## Zr2CN [P4/mmm], substitutional O on the N site, 1 in 8
PBE results
DOS near E_F (about ±0.4 eV): 0.251 states/eV per atom

## spinel GeFe2O4, substitutional Ag on the Ge site, 1 in 4
PBE results
DOS near E_F (about ±0.4 eV): 0.535 states/eV per atom
spin polarization around the Fermi energy: -66.38 %
net μ_spin per cell: 34.99 μB
max. atomic spin moment m_s: 3.537 μB